Crystal; Symmetry; Functional; Result
K5FeO4; Pbca, #61; r2SCAN+U; "mean Bader basin volume (K) 20.5 Å³; mean Bader basin volume (Fe) 9.8 Å³; mean Bader basin volume (O) 19.5 Å³"
LaNiAl; Pnma, #62; DFT (r2SCAN); "mean Bader basin volume (La) 22.3 Å³; mean Bader basin volume (Ni) 22.4 Å³; mean Bader basin volume (Al) 15.0 Å³"
Fr2MoOCl5; I4mm, #107; r2SCAN+U+rVV10; "mean Bader basin volume (Fr) 40.4 Å³; mean Bader basin volume (Mo) 11.2 Å³; mean Bader basin volume (O) 19.1 Å³; mean Bader basin volume (Cl) 30.8 Å³"
Sc2AsSe; R-3m; DFT (r2SCAN); "mean Bader basin volume (Sc) 11.3 Å³; mean Bader basin volume (As) 29.7 Å³; mean Bader basin volume (Se) 29.8 Å³"
Y8GeSb5; I-4, #82; r2SCAN+rVV10; "mean Bader basin volume (Y) 17.9 Å³; mean Bader basin volume (Ge) 36.0 Å³; mean Bader basin volume (Sb) 40.4 Å³"
Tl4SeS2; Cmcm, #63; r2SCAN+rVV10; "mean Bader basin volume (Tl) 29.0 Å³; mean Bader basin volume (Se) 32.0 Å³; mean Bader basin volume (S) 28.6 Å³"
ZrZn2; P6/mmm; DFT (r2SCAN); "mean Bader basin volume (Zr) 15.8 Å³; mean Bader basin volume (Zn) 17.6 Å³"
C6H3N5O6; Pca21; r2SCAN+rVV10; "mean Bader basin volume (C) 9.3 Å³; mean Bader basin volume (H) 5.3 Å³; mean Bader basin volume (O) 15.8 Å³; mean Bader basin volume (N) 7.9 Å³"
Rh3Sn2; P-3m1, #164; DFT (r2SCAN); "mean Bader basin volume (Rh) 19.1 Å³; mean Bader basin volume (Sn) 15.9 Å³"
Zr11Co4Cu9; Cmmm; DFT (r2SCAN); "mean Bader basin volume (Zr) 15.1 Å³; mean Bader basin volume (Co) 16.3 Å³; mean Bader basin volume (Cu) 18.2 Å³"
ScZr3Al8; P3m1; DFT (r2SCAN); "mean Bader basin volume (Sc) 12.3 Å³; mean Bader basin volume (Zr) 17.6 Å³; mean Bader basin volume (Al) 18.3 Å³"
LaSe2F; P-1, #2; DFT (r2SCAN); "mean Bader basin volume (La) 20.2 Å³; mean Bader basin volume (Se) 31.6 Å³; mean Bader basin volume (F) 12.3 Å³"
LiCa2Mn2Si5O14(OH); P-1, #2; r2SCAN+U; "mean Bader basin volume (Li) 3.3 Å³; mean Bader basin volume (Ca) 11.8 Å³; mean Bader basin volume (Mn) 10.0 Å³; mean Bader basin volume (H) 1.1 Å³; mean Bader basin volume (Si) 2.8 Å³; mean Bader basin volume (O) 15.6 Å³"
CuMn2Fe3(PO4)6; P1; r2SCAN+U; "mean Bader basin volume (Cu) 8.1 Å³; mean Bader basin volume (Mn) 9.1 Å³; mean Bader basin volume (Fe) 7.6 Å³; mean Bader basin volume (P) 2.8 Å³; mean Bader basin volume (O) 14.8 Å³"
CsRb3Se2; Pmc21, #26; r2SCAN+rVV10; "mean Bader basin volume (Cs) 40.6 Å³; mean Bader basin volume (Rb) 30.6 Å³; mean Bader basin volume (Se) 50.6 Å³"
NbMoAl6; P4/mmm; DFT (r2SCAN); "mean Bader basin volume (Nb) 20.8 Å³; mean Bader basin volume (Mo) 26.0 Å³; mean Bader basin volume (Al) 12.7 Å³"
C24H21F2NO3; P1, #1; r2SCAN+rVV10; "mean Bader basin volume (C) 9.6 Å³; mean Bader basin volume (H) 6.1 Å³; mean Bader basin volume (O) 15.4 Å³; mean Bader basin volume (N) 13.3 Å³; mean Bader basin volume (F) 16.2 Å³"
Sr3LaAg4; P4/mmm, #123; DFT (r2SCAN); "mean Bader basin volume (Sr) 21.6 Å³; mean Bader basin volume (La) 24.8 Å³; mean Bader basin volume (Ag) 36.0 Å³"
Sr2Cu3AuSn4; P-4m2, #115; DFT (r2SCAN); "mean Bader basin volume (Sr) 19.6 Å³; mean Bader basin volume (Cu) 18.6 Å³; mean Bader basin volume (Au) 26.5 Å³; mean Bader basin volume (Sn) 26.6 Å³"
CeU2S5; Pna21, #33; DFT (r2SCAN); "mean Bader basin volume (Ce) 19.5 Å³; mean Bader basin volume (U) 19.9 Å³; mean Bader basin volume (S) 24.6 Å³"
Y2Ir3CuGe4; P-4m2, #115; DFT (r2SCAN); "mean Bader basin volume (Y) 15.3 Å³; mean Bader basin volume (Ir) 23.4 Å³; mean Bader basin volume (Cu) 14.0 Å³; mean Bader basin volume (Ge) 15.5 Å³"
Fe3Al; Pm-3n, #223; DFT (r2SCAN); "mean Bader basin volume (Fe) 13.8 Å³; mean Bader basin volume (Al) 7.7 Å³"
SrAu6In2Al2; C2/m; DFT (r2SCAN); "mean Bader basin volume (Sr) 18.5 Å³; mean Bader basin volume (Au) 25.3 Å³; mean Bader basin volume (In) 18.8 Å³; mean Bader basin volume (Al) 8.5 Å³"
RaSiH6; R-3m; DFT (r2SCAN); "mean Bader basin volume (Ra) 29.4 Å³; mean Bader basin volume (Si) 4.6 Å³; mean Bader basin volume (H) 10.3 Å³"